Computed values

Calculations on AlI(g) + e⁻ → Al(g) + I⁻(g) with CCSD(T)//ωB97X-D3(BJ) (remark: not checked against measurements) yield a thermochemical threshold energy at 0 K of 0.68 eV. With PBE0-D3(BJ)//ωB97X-D3(BJ), we obtain for the gas-phase dissociative electron attachment e⁻ + In(MeCp)Me → InMe + MeCp⁻ (remark: not checked against measurements) a thermochemical threshold energy at 0 K of -0.43 eV. With r2SCAN-D4//ωB97X-D3(BJ), we obtain for dissociative electron attachment to gas-phase SiH$_2$(NH$_2$) yielding H⁻ and SiH(NH$_2$) (remark: not checked against measurements) a thermochemical threshold energy at 0 K of 1.72 eV. Calculations on the gas-phase dissociative ionization e⁻ + SiMe2(tBu) → SiMe2⁺ + tBu + 2 e⁻ with B2GP-PLYP-D3(BJ)//ωB97X-D3(BJ) (remark: not checked against measurements) yield a thermochemical threshold energy at 0 K of 9.95 eV. With r2SCAN-D4//ωB97X-D3(BJ), we obtain for the gas-phase dissociative ionization e⁻ + ZrMe4 → ZrMe3⁺ + CH3 + 2 e⁻ (remark: not checked against measurements) a thermochemical threshold energy at 0 K of 9.27 eV. With r2SCAN-D4//ωB97X-D3(BJ), we obtain for the gas-phase ion-pair formation e⁻ + ReO2Me → Re(O)Me⁺ + O⁻ + e⁻ (remark: not checked against measurements; a ground state's spin is unsure) a thermochemical threshold energy at 0 K of 13.80 eV. Calculations on the gas-phase dissociative electron attachment e⁻ + Cu(NHMe) → Cu + NHMe⁻ with B2GP-PLYP-D3(BJ)//ωB97X-D3(BJ) (remark: not checked against measurements) yield a thermochemical threshold energy at 0 K of 1.82 eV. With r2SCAN-D4//ωB97X-D3(BJ), we obtain for the gas-phase ion-pair formation e⁻ + NiCl2(OMe2) → NiCl2⁻ + Me2O⁺ + e⁻ (remark: not checked against measurements) a thermochemical threshold energy at 0 K of 7.66 eV. With PBE0-D3(BJ)//ωB97X-D3(BJ), we obtain for dissociative electron attachment to gas-phase Ru(CO)(PF$_3$) forming PF$_3$⁻ and Ru(CO) (remark: not checked against measurements; a ground state's spin is unsure) a thermochemical threshold energy at 0 K of 1.88 eV. Calculations on the gas-phase dissociative electron attachment e⁻ + CFBr2 → CBr2⁻ + F with r2SCAN-D4//ωB97X-D3(BJ) (remark: not checked against measurements) yield a thermochemical threshold energy at 0 K of 2.32 eV. With ωB97M-V//ωB97X-D3(BJ), we obtain for the gas-phase dissociative ionization e⁻ + Ti(OMe)3(SMe) → Ti(OMe)3⁺ + SMe + 2 e⁻ (remark: not checked against measurements) a thermochemical threshold energy at 0 K of 9.48 eV. Calculations on the gas-phase dissociative ionization e⁻ + C2F → CF⁺ + C + 2 e⁻ (parent molecule: fluoroethynyl radical) with PBE0-D3(BJ)//ωB97X-D3(BJ) (remark: not checked against measurements) yield a thermochemical threshold energy at 0 K of 14.84 eV. With ωB97M-V//ωB97X-D3(BJ), we obtain for the gas-phase dissociative electron attachment e⁻ + Ru(chd)(CO)2 → Ru(CO)2⁻ + chd (chd: 1,3-cyclohexadiene) (remark: not checked against measurements) a thermochemical threshold energy at 0 K of 1.52 eV. With CCSD(T)//ωB97X-D3(BJ), we obtain for the gas-phase dissociative ionization e⁻ + Al(OMe)2 → Al(OMe) + OCH3⁺ (rearranged) + 2 e⁻ (remark: not checked against measurements) a thermochemical threshold energy at 0 K of 9.88 eV. Calculations on the electron-attachment-induced fragmentation of vapor-phase WCl$_5$ into WCl$_4$⁻ and neutral Cl with ωB97M-V//ωB97X-D3(BJ) (remark: not checked against measurements) yield a thermochemical threshold energy at 0 K of 0.35 eV. With r2SCAN-D4//ωB97X-D3(BJ), we obtain for the gas-phase dissociative ionization e⁻ + MoCpH(CO)3 → MoCp(CO)3 + H⁺ + 2 e⁻ (remark: not checked against measurements) a thermochemical threshold energy at 0 K of 16.39 eV. Calculations on the SiF⁺ + SiH$_3$ + 2e⁻ channel in electron ionization of gas-phase Si(SiH$_3$)F with r2SCAN-D4//ωB97X-D3(BJ) (remark: not checked against measurements) yield a thermochemical threshold energy at 0 K of 9.80 eV. With PBE0-D3(BJ)//ωB97X-D3(BJ), we obtain for the electron-attachment-induced fragmentation of vapor-phase OCH$_2$CF$_3$ into CF$_3$CHO⁻ and neutral H (parent molecule: 2,2,2-trifluoroethoxyl radical) (remark: not checked against measurements) a thermochemical threshold energy at 0 K of 0.56 eV. Calculations on H⁺ fragment ion production via e⁻ + CH$_2$FCl → CHFCl + H⁺ + 2e⁻ in the gas phase with r2SCAN-D4//ωB97X-D3(BJ) yield a thermochemical threshold energy at 0 K of 17.55 eV. Calculations on the gas-phase dissociative ionization e⁻ + GeH3(SMe) → GeH2(SMe) + H⁺ + 2 e⁻ with r2SCAN-D4//ωB97X-D3(BJ) (remark: not checked against measurements) yield a thermochemical threshold energy at 0 K of 16.87 eV. Calculations on the gas-phase dissociative ionization e⁻ + MoOCl(OH) → MoCl(OH)⁺ + O + 2 e⁻ with CCSD(T)//ωB97X-D3(BJ) (remark: not checked against measurements; some of this molecule's thresholds have a large triples correction) yield a thermochemical threshold energy at 0 K of 14.67 eV. With ωB97M-V//ωB97X-D3(BJ), we obtain for the gas-phase dissociative ionization e⁻ + SiH(NiPr2) → SiH⁺ + NiPr2 + 2 e⁻ (remark: not checked against measurements) a thermochemical threshold energy at 0 K of 11.78 eV. With PBE0-D3(BJ)//ωB97X-D3(BJ), we obtain for O⁺ fragment ion production via e⁻ + TiO(OH) → Ti(OH) + O⁺ + 2e⁻ in the gas phase (remark: not checked against measurements; a ground state's spin is unsure) a thermochemical threshold energy at 0 K of 20.50 eV. Calculations on the gas-phase ion-pair formation e⁻ + 1,3-C4H6 → CH2CHCCH2⁺ + H⁻ + e⁻ (parent molecule: 1,3-butadiene) with ωB97M-V//ωB97X-D3(BJ) (remark: not checked against measurements) yield a thermochemical threshold energy at 0 K of 10.84 eV.